Calculated properties

Task: estimate the r2SCAN result for the Ge_Si–V_Si pair in 4H-silicon carbide (kk configuration on Si sites, total magnetic moment 2 μ_B for q = -2 and 1 μ_B for q = -3) (remark: the spin is unsure; the pair isn't bound at some charges).
Answer: generalized coordinate change ΔQ, charge states -2/-3 0.66 amu^½ Å and maximum ionic displacement between the -2 and -3 charge states 0.06 Å

Q: What does optB86b-vdW on r2SCAN geometries give for the point defect Cdᵢ in nickel disilicide (Fm3̄m) (remark: not checked against measurements; it pushes an atom of Si off its site)?
A: The dissolution energy of Cd, referenced to bulk Cd is 4.41 eV.

Task: estimate the r2SCAN with half a core hole result for an O atom (neighbours Zn at 1.95 Å (which has 4 O), Zn at 1.98 Å (4 O), In at 2.13 Å (5 O), In at 2.28 Å (5 O); 2.48 Å from the defect) at an O vacancy (charge 0; the missing O was bonded to 2 In and 2 Zn; nearest metals Zn at 1.7 Å, In at 1.9 Å, In at 2.3 Å, Zn at 2.3 Å and Zn at 2.9 Å) in non-crystalline In-Zn oxide of metal composition In:Zn = 1:5 (1 eV smearing, energy calibration from the experimental ZnO peak position) (remark: such values missed their lab check; a learned potential made the glass; it may ionize in a larger cell).
Answer: O K-edge absorption onset at a cross section of 0.25 Mb 531.35 eV, O K-edge XAS centroid (528–548 eV) 538.51 eV, O K-edge NEXAFS peak position (1st of 3) 533.6 eV, photon energy of O K-edge absorption peak 2 of 3 539.4 eV and energy of the 3rd of 3 absorption maxima at the oxygen K edge 541.8 eV

Task: estimate the rev-vdW-DF2 result for the dissociation of adsorbed Rh(CH₃C(O)CHC(CH₂)O)(acac) into Rh(acac)* and CH₃C(O)CHC(CH₂)O* on Rh(100) (acac: acetylacetonate) (remark: this method puts whole depositions too far uphill).
Answer: reaction energy at infinite separation of the adsorbed species -0.23 eV